Formula  Symmetry  Case  Theory  Remark  Substitution energy [eV]
fergusonite LaNbO4  C2/c  Re substituting for Nb, 1 in 4  MACE-MPA-0 (machine-learned potential)  -  4.9
Ba₂Ti₁₃O₂₂  Cmce  F_O center (site 5 of 7), 1 in 44  LDA  doubtful: it includes the strain energy of another functional's geometry  0.9